DFT results

Ca2TiRh4As3 (space group P-4m2, No. 115), Sb substituting for As (SbAs) (4-fold site), on 1 of 9 sublattice sites by rev-vdW-DF2 (remark: doubtful: it includes the strain energy of another functional's geometry) -> energy of substitution 0.6 eV
Nb8Fe2PdSb4 (space group C2, No. 5) by mTASK -> density of electronic states g(E) within roughly 0.4 eV on either side of the Fermi level 0.628 states/eV per atom
ordered Mg0.25Cd0.75O (space group Cmmm, No. 65) by TPSS -> calculated bandgap energy 0.0 eV
Sc4Ir3Ag (space group R-3m, No. 166), neutral Ag-on-Ir antisite defect (AgIr) (14-fold site), supercell of 32 atoms by TASK -> density of electronic states g(E) within roughly 0.4 eV on either side of the Fermi level 0.425 states/eV per atom